scandium gallium yttrium nitride (ScGa$_{2}$Y$_{3}$N$_{6}$) [Cm], in the ScGa$_{2}$In$_{3}$N$_{6}$ lattice / HSE06 / calculated E$_{g}$ (direct) 3.388 eV
lead cadmium bromide (PbCdBr$_{4}$), free-standing 2D crystal / WC / calculated E$_{g}$ (direct) 3.415 eV
indium aluminum nitride (InAlN$_{2}$) [P3m1] / MS2 / calculated E$_{g}$ (direct) 1.028 eV [observed: Al0.5In0.5N (alloy, wurtzite, P63mc): optical gap = 2.56 eV (film, sputtered on sapphire, degenerate n-type 10^20-10^21 cm-3, Burstein-Moss shifted)]
Sn$_{3}$GeTe$_{4}$ [R3m], [11-20] axis strained uniaxially by -2.4% / PBEsol (remark: doubtful: the gap is so narrow that the bands may be crossed or inverted) / calculated E$_{g}$ (direct) 0.101 eV
GeSc$_{2}$Se$_{2}$Te$_{2}$ [I-4m2] / HSE06 / calculated E$_{g}$ (direct) 1.230 eV
ScInGa2O6 [R3], -3.6% uniaxial strain along [1-100] / HSE06 / calculated E$_{g}$ (direct) 4.583 eV
K2ClBr [R-3m], +1.6% biaxial strain in the (0001) plane / GW (G₀W₀@PBE) / calculated E$_{g}$ (direct) 7.189 eV
BaClI [F-43m] / HSE06@PBE / calculated E$_{g}$ (direct) 5.618 eV
rubidium sulfide (Rb$_{2}$S$_{3}$) [Cmc2$_{1}$], in the Cs$_{2}$S$_{3}$ lattice / HSE06@PBE / calculated E$_{g}$ (direct) 2.467 eV
platinum sulfide (PtS$_{2}$), free-standing 2D crystal / PBE+SOC / calculated E$_{g}$ (direct) 1.859 eV
strontium calcium hafnium oxide (SrCaHf$_{2}$O$_{6}$) [P4/mmm], in the SrCaTi$_{2}$O$_{6}$ lattice / PBEsol / calculated E$_{g}$ (direct) 3.792 eV
cubic double perovskite Cs$_{2}$InBiBr$_{6}$ / HSE06 / calculated E$_{g}$ (direct) 0.726 eV